Simulation summary

Calculations on a (110) slab of FePtNi2 [Pmmm] (thickness t = 6.3 Å) with r2SCAN yield an E_vac − E_F of 5.1 eV. With PBE, we obtain for a (010) slab of TaNb [Cmmm] (thickness t = 9.3 Å) an E_vac − E_F of 4.8 eV. With PBEsol, we obtain for the (010) surface of IrWO5 [Amm2] (5.9 Å film) an E_vac − E_F of 5.4 eV. With PBE, we obtain for a (0001) slab of WSn2 [P6_222] (thickness t = 15.0 Å) an E_vac − E_F of 4.2 eV. With vdW-DF-C09, we obtain for a (110) slab of face-centered cubic Pd (thickness t = 21.9 Å) an E_vac − E_F of 4.9 eV. As measured, the (110) surface of Pd (Fm-3m) has a work function of 5.2 eV (single crystal, (110) face, photoemission). With rev-vdW-DF2, we obtain for a sheet of CrSbS3 [P3m1] (1 layer) (remark: doubtful) an E_vac − E_F of 5.2 eV. With r2SCAN, we obtain for a (11-20) film of NiAl (about 8 Å thick ({110} on the underlying cubic axes)) an E_vac − E_F of 4.3 eV. Calculations on a (001) slab of AuCuSn2 [Pnnm] (thickness t = 8.6 Å) with PBEsol yield an E_vac − E_F of 4.5 eV. Calculations on a (11-20) slab of Co2NiSi6 [P-3m1] (thickness t = 7.5 Å) with PBEsol yield an E_vac − E_F of 5.1 eV. With LDA, we obtain for a two-dimensional (2D) nanosheet of VSnS4 [P2/m] (3 layers thick) an E_vac − E_F of 6.2 eV. Calculations on a (010) slab of CoNiRu [Imm2] (thickness t = 5.3 Å) with PBEsol yield an E_vac − E_F of 5.1 eV. With LDA, we obtain for a film with its surfaces parallel to the (110) planes of YCu (~7 Å thick) an E_vac − E_F of 3.4 eV.